DFT results

* SnO2 (P42/mnm) heavily doped with W to 1.1×10²¹ cm⁻³ (4.17% substitution of Sn), periodic array of neutral dopants, at the undoped r2SCAN lattice, no spin-orbit coupling: r2SCAN (remark: the same calculation in HSE06 missed its lab check; dopant states pin the Fermi level, so the carrier count is an estimate) Moss–Burstein shift from rigid-band filling of the pure host to the same electron concentration 1.279 eV, rigid-band electron optical effective mass of the undoped host at equal carrier density 0.377 mₑ, unscreened plasma frequency ħω_p (rigid-band model of the undoped host, same electron density) 1.78 eV
* GaAs (F-43m) with S replacing 3.12% of the As atoms (6.9×10²⁰ cm⁻³), periodic array of neutral dopants, at the undoped r2SCAN lattice, no spin-orbit coupling: TASK on r²SCAN geometries (remark: the same calculation in HSE06 missed its lab check; the sampled k-points may miss some valleys) absorption-edge blueshift for the pristine host with as many added electrons and a uniform compensating background 0.710 eV, optical mass of the pristine host at the same free-electron density with compensating jellium 0.208 mₑ, bare plasma energy of the jellium-doped host at the same electron density 2.13 eV
* InAs (F-43m) with Cd replacing 1.56% of the In atoms (2.8×10²⁰ cm⁻³), periodic array of neutral dopants, at the undoped r2SCAN+rVV10 lattice, no spin-orbit coupling: LAK on r²SCAN geometries (remark: the same calculation in HSE06 missed its lab check) energy upshift ΔE of the fundamental absorption edge 0.220 eV, hole optical effective mass 0.498 mₑ, bare plasma energy 0.877 eV
* InP (F-43m) with Si on 1.56% of the In sites (3.1×10²⁰ cm⁻³), periodic array of neutral dopants, at the undoped r2SCAN+rVV10 lattice, no spin-orbit coupling: LAK on r²SCAN geometries (remark: the same calculation in HSE06 missed its lab check; the sampled k-points may miss some valleys) absorption-edge blueshift for the pristine host with as many added electrons and a uniform compensating background 0.806 eV, optical mass of the pristine host at the same free-electron density with compensating jellium 0.280 mₑ, bare plasma energy of the jellium-doped host at the same electron density 1.23 eV
* Nb-substituted ZnO (P63mc, Zn-site dopant fraction 2.78%, dopant concentration 1.2×10²¹ cm⁻³), periodic array of neutral dopants, at the undoped r2SCAN lattice, site symmetry m, no spin-orbit coupling: TASK on r²SCAN geometries (remark: the same calculation in HSE06 missed its lab check; another form is close in energy, and other methods may prefer it) Moss–Burstein shift from rigid-band filling of the pure host to the same electron concentration 1.281 eV, rigid-band electron optical effective mass of the undoped host at equal carrier density 0.460 mₑ, unscreened plasma frequency ħω_p (rigid-band model of the undoped host, same electron density) 1.88 eV
* GaAs (F-43m) with Ge replacing 3.12% of the As atoms (6.9×10²⁰ cm⁻³), periodic array of neutral dopants, at the undoped r2SCAN lattice, no spin-orbit coupling: TASK on r²SCAN geometries (remark: the same calculation in HSE06 missed its lab check) energy upshift ΔE of the fundamental absorption edge 0.341 eV, hole optical effective mass 0.395 mₑ, bare plasma energy 1.55 eV
* GaAs (F-43m) with Si on 6.25% of the Ga sites (1.4×10²¹ cm⁻³), periodic array of neutral dopants, at the undoped r2SCAN lattice, no spin-orbit coupling: TASK on r²SCAN geometries (remark: the same calculation in HSE06 missed its lab check; the sampled k-points may miss some valleys) absorption-edge blueshift for the pristine host with as many added electrons and a uniform compensating background 0.876 eV, optical mass of the pristine host at the same free-electron density with compensating jellium 0.237 mₑ, bare plasma energy of the jellium-doped host at the same electron density 2.83 eV
* InGaZnO4 (R3m) with Ge on 11.1% of the Ga sites (1.4×10²¹ cm⁻³), crystal with Ga and Zn in separate layers, periodic array of neutral dopants, at the undoped r2SCAN lattice, no spin-orbit coupling: r2SCAN (remark: the same calculation in HSE06 missed its lab check) Moss–Burstein shift from rigid-band filling of the pure host to the same electron concentration 1.350 eV, rigid-band electron optical effective mass of the undoped host at equal carrier density 0.467 mₑ, unscreened plasma frequency ħω_p (rigid-band model of the undoped host, same electron density) 2.01 eV
* germanium (space group Fd-3m) with a substitutional boron concentration of 1.4×10²¹ atoms/cm³ (3.12 at.%), periodic array of neutral dopants, at the undoped r2SCAN lattice, no spin-orbit coupling, conduction band edge taken at L: LAK on r²SCAN geometries (remark: the same calculation in HSE06 missed its lab check) energy upshift ΔE of the fundamental absorption edge 0.798 eV, hole optical effective mass 0.334 mₑ, bare plasma energy 2.38 eV
* InAs (F-43m) with Be replacing 3.12% of the In atoms (5.6×10²⁰ cm⁻³), periodic array of neutral dopants, at the undoped r2SCAN+rVV10 lattice, no spin-orbit coupling: LAK on r²SCAN geometries (remark: the same calculation in HSE06 missed its lab check) energy upshift ΔE of the fundamental absorption edge 0.362 eV, hole optical effective mass 0.503 mₑ, bare plasma energy 1.23 eV
* GaAs (F-43m) with Ge replacing 3.12% of the Ga atoms (6.9×10²⁰ cm⁻³), periodic array of neutral dopants, at the undoped r2SCAN lattice, no spin-orbit coupling: r2SCAN (remark: the same calculation in HSE06 missed its lab check) Moss–Burstein shift from rigid-band filling of the pure host to the same electron concentration 0.798 eV, rigid-band electron optical effective mass of the undoped host at equal carrier density 0.198 mₑ, unscreened plasma frequency ħω_p (rigid-band model of the undoped host, same electron density) 2.19 eV
* InGaZnO4 (R3m) with Nb on 11.1% of the Ga sites (1.4×10²¹ cm⁻³), crystal with Ga and Zn in separate layers, periodic array of neutral dopants, at the undoped r2SCAN lattice, site symmetry m, no spin-orbit coupling: HSE06 on r²SCAN geometries (remark: this method missed its lab check; another form is close in energy, and other methods may prefer it) Moss–Burstein shift from rigid-band filling of the pure host to the same electron concentration 1.341 eV, rigid-band electron optical effective mass of the undoped host at equal carrier density 0.455 mₑ, unscreened plasma frequency ħω_p (rigid-band model of the undoped host, same electron density) 2.03 eV
* InP (F-43m) at 6.25% Ge occupancy of the P site (1.2×10²¹ Ge atoms per cm³), periodic array of neutral dopants, at the undoped r2SCAN+rVV10 lattice, no spin-orbit coupling: TASK on r²SCAN geometries (remark: the same calculation in HSE06 missed its lab check) ΔEBM (pristine host, rigid-band model, equal hole density) 0.502 eV, rigid-band optical mass of the undoped host at the same hole density 0.520 mₑ, unscreened plasma frequency ħω_p (rigid-band model of the undoped host, same hole density) 1.80 eV
* GaAs (F-43m) at 6.25% C occupancy of the As site (1.4×10²¹ C atoms per cm³), periodic array of neutral dopants, at the undoped r2SCAN lattice, no spin-orbit coupling: r2SCAN (remark: the same calculation in HSE06 missed its lab check) ΔEBM (pristine host, rigid-band model, equal hole density) 0.641 eV, rigid-band optical mass of the undoped host at the same hole density 0.435 mₑ, unscreened plasma frequency ħω_p (rigid-band model of the undoped host, same hole density) 2.09 eV
* InGaZnO4 (space group R3m) doped with 1.4×10²¹ cm⁻³ F on 2.78% of the O sites, crystal with Ga and Zn in separate layers, periodic array of neutral dopants, site beside 1 Ga and 3 Zn, at the undoped r2SCAN lattice, site symmetry m, no spin-orbit coupling: r2SCAN (remark: the same calculation in HSE06 missed its lab check; another form is close in energy, and other methods may prefer it) Moss–Burstein shift from rigid-band filling of the pure host to the same electron concentration 1.350 eV, rigid-band electron optical effective mass of the undoped host at equal carrier density 0.467 mₑ, unscreened plasma frequency ħω_p (rigid-band model of the undoped host, same electron density) 2.01 eV
* GaAs (F-43m) with Ge replacing 1.56% of the Ga atoms (3.4×10²⁰ cm⁻³), periodic array of neutral dopants, at the undoped r2SCAN lattice, no spin-orbit coupling: LAK on r²SCAN geometries (remark: the same calculation in HSE06 missed its lab check; the sampled k-points may miss some valleys) absorption-edge blueshift for the pristine host with as many added electrons and a uniform compensating background 0.520 eV, optical mass of the pristine host at the same free-electron density with compensating jellium 0.190 mₑ, bare plasma energy of the jellium-doped host at the same electron density 1.58 eV